orthorhombic CuGaV4 (Cmmm); MACE-MPA-0 (machine-learned potential); formation energy per atom: -0.04 eV/atom